DFT results

Boltzmann equation in r2SCAN, with Cu's mass set to 225.8 run on sulvanite-type copper tantalum sulfide, temperature: 300, mass of: Cu, mass: 225.8 finished: off-diagonal share of the phonon thermal conductivity at room temperature from r2SCAN Boltzmann transport with one atomic species assigned a different mass = 3.16 %, four-phonon contribution to the total scattering rate of heat-carrying phonons at room temperature with one element's mass modified (BTE, r2SCAN) = 7.9 %, phonon MFP at 50% κL accumulation at room temperature from the r2SCAN BTE with the atomic mass of one element modified = 177.4 nm, κL along a at room temperature (BTE, r2SCAN, one element's mass modified) = 2.85 W/(m·K), κL along b at room temperature (r2SCAN, phonon BTE, modified mass for one element) = 2.85 W/(m·K), c-axis lattice thermal conductivity at room temperature from the Boltzmann transport equation in r2SCAN with the atomic mass of one element altered = 2.85 W/(m·K)
Boltzmann equation in r2SCAN+rVV10, with Cl's mass set to 40 run on Sr2PCl (R-3m), temperature: 300, mass of: Cl, mass: 40.0 finished: off-diagonal share of the phonon thermal conductivity at room temperature from r2SCAN Boltzmann transport with one atomic species assigned a different mass = 2.92 %, four-phonon contribution to the total scattering rate of heat-carrying phonons at room temperature with one element's mass modified (BTE, r2SCAN) = 23.7 %, phonon MFP at 50% κL accumulation at room temperature from the r2SCAN BTE with the atomic mass of one element modified = 14.3 nm, κL along a at room temperature (BTE, r2SCAN, one element's mass modified) = 3.29 W/(m·K), κL along b at room temperature (r2SCAN, phonon BTE, modified mass for one element) = 3.29 W/(m·K), c-axis lattice thermal conductivity at room temperature from the Boltzmann transport equation in r2SCAN with the atomic mass of one element altered = 1.62 W/(m·K)
Boltzmann equation in r2SCAN, with S's mass set to 79 run on CuIn₅Se₄S₄ (P-42m, tetragonal), temperature: 300, mass of: S, mass: 79.0 finished: off-diagonal share of the phonon thermal conductivity at room temperature from r2SCAN Boltzmann transport with one atomic species assigned a different mass = 3.73 %, four-phonon contribution to the total scattering rate of heat-carrying phonons at room temperature with one element's mass modified (BTE, r2SCAN) = 17.4 %, phonon MFP at 50% κL accumulation at room temperature from the r2SCAN BTE with the atomic mass of one element modified = 63.4 nm, κL along a at room temperature (BTE, r2SCAN, one element's mass modified) = 3.60 W/(m·K), κL along b at room temperature (r2SCAN, phonon BTE, modified mass for one element) = 3.60 W/(m·K), c-axis lattice thermal conductivity at room temperature from the Boltzmann transport equation in r2SCAN with the atomic mass of one element altered = 2.96 W/(m·K)
Boltzmann equation in r2SCAN, with Ge's mass set to 28.1 run on wurtzite-stannite copper cadmium germanium sulfide (Pmn2₁, orthorhombic), temperature: 300, mass of: Ge, mass: 28.1 finished: off-diagonal share of the phonon thermal conductivity at room temperature from r2SCAN Boltzmann transport with one atomic species assigned a different mass = 3.09 %, four-phonon contribution to the total scattering rate of heat-carrying phonons at room temperature with one element's mass modified (BTE, r2SCAN) = 17.7 %, phonon MFP at 50% κL accumulation at room temperature from the r2SCAN BTE with the atomic mass of one element modified = 153.6 nm, κL along a at room temperature (BTE, r2SCAN, one element's mass modified) = 4.77 W/(m·K), κL along b at room temperature (r2SCAN, phonon BTE, modified mass for one element) = 3.59 W/(m·K), c-axis lattice thermal conductivity at room temperature from the Boltzmann transport equation in r2SCAN with the atomic mass of one element altered = 4.67 W/(m·K)
Boltzmann equation in r2SCAN, with Ga's mass set to 27 run on GaAl₄Sb₅ (gallium aluminum antimonide) (Imm2, orthorhombic), temperature: 300, mass of: Ga, mass: 27.0 finished: off-diagonal share of the phonon thermal conductivity at room temperature from r2SCAN Boltzmann transport with one atomic species assigned a different mass = 0.67 %, four-phonon contribution to the total scattering rate of heat-carrying phonons at room temperature with one element's mass modified (BTE, r2SCAN) = 22.6 %, phonon MFP at 50% κL accumulation at room temperature from the r2SCAN BTE with the atomic mass of one element modified = 314.5 nm, κL along a at room temperature (BTE, r2SCAN, one element's mass modified) = 53.65 W/(m·K), κL along b at room temperature (r2SCAN, phonon BTE, modified mass for one element) = 41.58 W/(m·K), c-axis lattice thermal conductivity at room temperature from the Boltzmann transport equation in r2SCAN with the atomic mass of one element altered = 50.24 W/(m·K)
Boltzmann equation in r2SCAN, with Th's mass set to 73 run on zircon thorium orthogermanate, temperature: 300, mass of: Th, mass: 73.0 finished: off-diagonal share of the phonon thermal conductivity at room temperature from r2SCAN Boltzmann transport with one atomic species assigned a different mass = 3.00 %, four-phonon contribution to the total scattering rate of heat-carrying phonons at room temperature with one element's mass modified (BTE, r2SCAN) = 5.0 %, phonon MFP at 50% κL accumulation at room temperature from the r2SCAN BTE with the atomic mass of one element modified = 41.9 nm, κL along a at room temperature (BTE, r2SCAN, one element's mass modified) = 13.77 W/(m·K), κL along b at room temperature (r2SCAN, phonon BTE, modified mass for one element) = 13.77 W/(m·K), c-axis lattice thermal conductivity at room temperature from the Boltzmann transport equation in r2SCAN with the atomic mass of one element altered = 18.75 W/(m·K)
Boltzmann equation in r2SCAN+rVV10, with Cu's mass set to 107.9 run on CuBe2AlTe4 (I-42m), temperature: 300, mass of: Cu, mass: 107.9 finished: off-diagonal share of the phonon thermal conductivity at room temperature from r2SCAN Boltzmann transport with one atomic species assigned a different mass = 0.46 %, four-phonon contribution to the total scattering rate of heat-carrying phonons at room temperature with one element's mass modified (BTE, r2SCAN) = 10.1 %, phonon MFP at 50% κL accumulation at room temperature from the r2SCAN BTE with the atomic mass of one element modified = 204.7 nm, κL along a at room temperature (BTE, r2SCAN, one element's mass modified) = 13.67 W/(m·K), κL along b at room temperature (r2SCAN, phonon BTE, modified mass for one element) = 13.67 W/(m·K), c-axis lattice thermal conductivity at room temperature from the Boltzmann transport equation in r2SCAN with the atomic mass of one element altered = 12.08 W/(m·K)
Boltzmann equation in r2SCAN+rVV10, with S's mass set to 44.9 run on ottemannite ditin trisulfide, temperature: 300, mass of: S, mass: 44.9 finished: off-diagonal share of the phonon thermal conductivity at room temperature from r2SCAN Boltzmann transport with one atomic species assigned a different mass = 7.69 %, four-phonon contribution to the total scattering rate of heat-carrying phonons at room temperature with one element's mass modified (BTE, r2SCAN) = 10.5 %, phonon MFP at 50% κL accumulation at room temperature from the r2SCAN BTE with the atomic mass of one element modified = 13.7 nm, κL along a at room temperature (BTE, r2SCAN, one element's mass modified) = 0.96 W/(m·K), κL along b at room temperature (r2SCAN, phonon BTE, modified mass for one element) = 4.44 W/(m·K), c-axis lattice thermal conductivity at room temperature from the Boltzmann transport equation in r2SCAN with the atomic mass of one element altered = 0.73 W/(m·K)